Crystal & Space group & Case & Theory & Remark & Result \\
\hline
Ca2 N1 O3 Ta1 & Cmcm & on the lattice of Sr2TaNO3 & r²SCAN & - & lowest optical phonon frequency at Γ (imaginary shown as negative) -163.6 1/cm \\
B1 Ga1 N1 P1 & P3m1 & - & GGA-PBEsol & - & lowest optical phonon frequency at Γ (imaginary shown as negative) 155.5 1/cm; isotropic average of the lattice thermal conductivity tensor at 300 K 136.7 W/m·K; lattice thermal conductivity κ⊥ (normal to c) at 300 K 158.5 W/m·K; lattice thermal conductivity in the c direction at 300 K 93.24 W/m·K; average κL at 300 K (isotopically pure) 145.4 W/m·K \\
Cu4 Sn1 & I4/m & +0.8% biaxial strain in the (001) plane & r²SCAN & - & lowest optical phonon frequency at Γ (imaginary shown as negative) 98.12 1/cm \\
MnTiF6 & Fm-3m & +2% uniaxial strain along [111] & HSE & doubtful: two programs disagree under PBEsol & lowest optical phonon frequency at Γ (imaginary shown as negative) 13.72 1/cm \\
Cd1 N2 Sn1 & I-42d & on the lattice of CdGeN2 & WC & - & lowest optical phonon frequency at Γ (imaginary shown as negative) 69.74 1/cm \\
In2TeS4 & C2/m & -2.25% biaxial strain in the (001) plane & LDA & - & lowest optical phonon frequency at Γ (imaginary shown as negative) 41.67 1/cm \\
Fr1 In1 Te2 & P63/mmc & on the lattice of FrLuTe2 & PET-MAD-S 1.6 (machine-learned potential) & - & lowest optical phonon frequency at Γ (imaginary shown as negative) 23.29 1/cm \\
Cs1 O1 & Cmce & +2.25% uniaxial strain along [010] & r²SCAN & - & lowest optical phonon frequency at Γ (imaginary shown as negative) 35.45 1/cm; mean electronic dielectric constant ε∞ 3.013; n_avg (long-wavelength limit, mean over directions) 1.736 \\